Computed values

1. lanthanum arsenate (space group I4_1/a, No. 88), electron carriers: r²SCAN with spin–orbit coupling Seebeck coefficient at 600 K (doping 1e+18 per cm³) -745 μV/K, Seebeck coefficient at 600 K (doping 1e+19 per cm³) -547 μV/K, Seebeck coefficient at 600 K (doping 1e+20 per cm³) -354 μV/K, Seebeck coefficient at 600 K (doping 1e+21 per cm³) -174 μV/K
2. AgRhS2 (space group P2_1/m, No. 11), electron carriers: HSE06 with spin–orbit coupling Seebeck coefficient at 600 K (doping 1e+18 per cm³) -600 μV/K, Seebeck coefficient at 600 K (doping 1e+19 per cm³) -402 μV/K, Seebeck coefficient at 600 K (doping 1e+20 per cm³) -212 μV/K, Seebeck coefficient at 600 K (doping 1e+21 per cm³) -74 μV/K
3. TlTmSe2 (space group R-3m, No. 166), electron carriers: r²SCAN with spin–orbit coupling Seebeck coefficient at 600 K (doping 1e+18 per cm³) -692 μV/K, Seebeck coefficient at 600 K (doping 1e+19 per cm³) -493 μV/K, Seebeck coefficient at 600 K (doping 1e+20 per cm³) -297 μV/K, Seebeck coefficient at 600 K (doping 1e+21 per cm³) -120 μV/K
4. ZnSnAsP (space group Cc), holes: HSE06 with spin–orbit coupling Seebeck coefficient at 600 K (doping 1e+18 per cm³) 552 μV/K, Seebeck coefficient at 600 K (doping 1e+19 per cm³) 358 μV/K, Seebeck coefficient at 600 K (doping 1e+20 per cm³) 191 μV/K, Seebeck coefficient at 600 K (doping 1e+21 per cm³) 77 μV/K
5. Mg4V2O9 (space group P-3c1, No. 165), electron carriers: HSE06 with spin–orbit coupling (remark: The electrons are so heavy that they may hop rather than move in bands, which the calculation assumes) Seebeck coefficient at 600 K (doping 1e+18 per cm³) -831 μV/K, Seebeck coefficient at 600 K (doping 1e+19 per cm³) -633 μV/K, Seebeck coefficient at 600 K (doping 1e+20 per cm³) -435 μV/K, Seebeck coefficient at 600 K (doping 1e+21 per cm³) -237 μV/K
6. Yb4Mg3H14 (space group P-62m, No. 189), electron carriers: r²SCAN with spin–orbit coupling (remark: The undoped crystal's own electrons and holes change the coefficient by 10 μV/K or more up to 10¹⁸ per cm³ at 300 K, up to 10²⁰ at 600 K and up to 10²⁰ at 900 K, and the second set's often at heavier doping and lower temperature too. Those values hang on the gap, and on giving electrons and holes the same relaxation time. r2SCAN usually makes a gap too narrow. HSE06 gives these bands a gap of 1.83 eV) Seebeck coefficient at 600 K (doping 1e+18 per cm³) -336 μV/K, Seebeck coefficient at 600 K (doping 1e+19 per cm³) -332 μV/K, Seebeck coefficient at 600 K (doping 1e+20 per cm³) -284 μV/K, Seebeck coefficient at 600 K (doping 1e+21 per cm³) -129 μV/K
7. beta-silver orthovanadate, hole-type charge carriers: r²SCAN with spin–orbit coupling (remark: The undoped crystal's own electrons and holes change the coefficient by 10 μV/K or more up to 10¹⁸ per cm³ at 600 K and up to 10¹⁹ at 900 K, and the second set's often at heavier doping and lower temperature too. Those values, of which some even have their sign reversed, hang on the gap, and on giving electrons and holes the same relaxation time. r2SCAN usually makes a gap too narrow. HSE06 gives these bands a gap of 1.98 eV) Seebeck coefficient at 600 K (doping 1e+18 per cm³) 743 μV/K, Seebeck coefficient at 600 K (doping 1e+19 per cm³) 566 μV/K, Seebeck coefficient at 600 K (doping 1e+20 per cm³) 369 μV/K, Seebeck coefficient at 600 K (doping 1e+21 per cm³) 178 μV/K
8. M-fergusonite praseodymium niobate, electron carriers: DFT-HSE06 Seebeck coefficient at 600 K (doping 1e+18 per cm³) -699 μV/K, Seebeck coefficient at 600 K (doping 1e+19 per cm³) -501 μV/K, Seebeck coefficient at 600 K (doping 1e+20 per cm³) -312 μV/K, Seebeck coefficient at 600 K (doping 1e+21 per cm³) -153 μV/K